Calculations on Pt3Zr (space group I4/mmm, no. 139) (cell parameters taken from ZrAl3) with DFT-PBEsol yield a density of states within about 0.2 eV of the Fermi level of 0.508 states/eV per atom, a mean Fermi velocity of 4.392 10⁵ m/s, a shear modulus (Hill average) of 72.62 GPa, a Young's modulus (Hill average) of 189.9 GPa, an elastic constant C11 of 262.2 GPa and an elastic constant C12 of 181.4 GPa.
With DFT (LDA), we obtain for B2 InP a density of states within about 0.2 eV of the Fermi level of 0.575 states/eV per atom and a mean Fermi velocity of 9.405 10⁵ m/s.
With OFR2, we obtain for SrIrIn2 (space group Cmcm) a density of states within about 0.2 eV of the Fermi level of 0.492 states/eV per atom.
With r2SCAN+SOC, we obtain for Zn2BaSi (space group Cmcm, no. 63) a density of states within about 0.2 eV of the Fermi level of 0.278 states/eV per atom and an energy relative to the R3m structure of -33.18 meV/atom.
Calculations on Hf5Mo2 (space group I4/mmm) with DFT-PBEsol yield a density of states within about 0.2 eV of the Fermi level of 1.158 states/eV per atom.
With r2SCAN+D3(BJ), we obtain for 1T-PdSe2 (space group P-3m1, no. 164) (relaxed from C2/m) a density of states within about 0.2 eV of the Fermi level of 0.382 states/eV per atom, a mean Fermi velocity of 5.448 10⁵ m/s and an energy relative to the Pnnm structure of -38.62 meV/atom.
With DFT (r2SCAN), we obtain for In5NAs2Sb2 (space group R3m) a density of states within about 0.2 eV of the Fermi level of 0.136 states/eV per atom.
With DFT-PBEsol, we obtain for PdCu2Al3 (space group P4/mmm) (+1.6% biaxial strain in the (001) plane, other dimensions held) a density of states within about 0.2 eV of the Fermi level of 0.260 states/eV per atom, an energy relative to the unstrained cell of 4.992 meV/atom and a mean in-plane stress, positive in tension of 4.253 GPa.
With DFT (r2SCAN), we obtain for Al2CuNi3 (space group P3m1, no. 156) (+2.4% biaxial strain parallel to (11-20), zero out-of-plane strain) a density of states within about 0.2 eV of the Fermi level of 0.726 states/eV per atom and a mean in-plane stress, positive in tension of 8.308 GPa.
Calculations on YSi2 (space group I41/amd) (on the lattice of USi2) with DFT-PBEsol yield a density of states within about 0.2 eV of the Fermi level of 0.427 states/eV per atom.
With DFT (r2SCAN), we obtain for Ni2YP2 (space group P4/nmm, no. 129) a density of states within about 0.2 eV of the Fermi level of 0.320 states/eV per atom.
With r2SCAN+rVV10, we obtain for 1T-TaS2 a density of states within about 0.2 eV of the Fermi level of 0.506 states/eV per atom and a mean Fermi velocity of 5.308 10⁵ m/s.
Calculations on Ag3InSn3Bi (space group Pmm2) (at 4.5 GPa) with SCAN+rVV10 yield a density of states within about 0.2 eV of the Fermi level of 0.330 states/eV per atom.
Calculations on Y3SiC (space group Pm-3m, no. 221) with TM yield a density of states within about 0.2 eV of the Fermi level of 0.428 states/eV per atom.
With N12-SX, we obtain for LiCu2Au (space group I-4m2, no. 119) (+2.4% (110) biaxial strain) a density of states within about 0.2 eV of the Fermi level of 0.213 states/eV per atom and a mean Fermi velocity of 12.10 10⁵ m/s.
Calculations on TaSe2 (space group R-3m, no. 166) (uniaxially strained by +1.6% along [1-100]) with HSE06+D3(BJ) yield a density of states within about 0.2 eV of the Fermi level of 0.442 states/eV per atom and a mean Fermi velocity of 6.092 10⁵ m/s.